Simulation summary

formula	space group	method	remark	formation enthalpy [eV per atom]	experiment
ordered MgSe0.2S0.6Te0.2	Cm, #8	HSE06	-	-1.36	-
Mo2Se3Te	C2/m	OFR2	doubtful: it includes the strain energy of another functional's geometry	-0.61	-
ordered Hg0.2Zn0.8Te	R3m, #160	PBEsol	-	-0.33	-
ordered FePd6Zn0.5Hg0.5	I4/mmm, #139	r2SCAN-L	doubtful: it includes the strain energy of another functional's geometry	-0.14	-
LaNiGa3	I-4m2, #119	PBEsol	-	-0.57	-
ordered Ta0.5Nb1.5Se1.5S1.5	Pm, #6	LDA	doubtful: it includes the strain energy of another functional's geometry	-1.07	-
VTa2NbC4	R3m	HSE06	doubtful: it includes the strain energy of another functional's geometry	-0.65	-
ordered Ta0.5Nb0.5W3	Imm2, #44	r2SCAN+SOC	doubtful: it includes the strain energy of another functional's geometry	-0.07	-
ordered Al0.8Ga0.2P0.6As0.4	Cm, #8	SevenNet-l3i5 (machine-learned potential)	-	-0.55	-
YCuSTe	P21/c, #14	HSE06	-	-1.39	-
Nb2CoAl3	P63/mmc, #194	SevenNet-l3i5 (machine-learned potential)	-	-0.48	-
Mg4N2HF	Imma, #74	r²SCAN	-	-1.31	-
CrMnAl	I4mm, #107	r²SCAN	doubtful: it includes the strain energy of another functional's geometry	-0.02	-
CuFeSb	R3m	r²SCAN	-	0.10	-
Nb3Ga2C	P4132, #213	PET-OMAD-S (machine-learned potential)	-	-0.48	-
Au4Ag3Sn2	C2/m, #12	HSE06	doubtful: it includes the strain energy of another functional's geometry	-0.06	-
Cs2MgSn	Cmcm, #63	HSE06	-	-0.18	-
Li2CaZrAs4	P4mm	r²SCAN	-	-0.94	-
SiSe2	P21/c, #14	r2SCAN+rVV10	doubtful: it includes the strain energy of another functional's geometry	-0.50	SiSe2 (phase not stated): formation enthalpy = -177.6 kJ/mol (single crystal, 298.15 K, fluorine combustion calorimetry)
Zr3In	P63/mmc, #194	MACE-MPA-0 (machine-learned potential)	-	-0.24	-
Ti5WZn2	I4/mmm, #139	PBEsol	-	-0.11	-
CrMnRuSb	F-43m, #216	PET-OMat-S (machine-learned potential)	-	0.03	-
CaZrN2	Imma	PBEsol	-	-1.54	-
Cs2TlAs	Amm2, #38	MACE-MPA-0 (machine-learned potential)	-	-0.29	-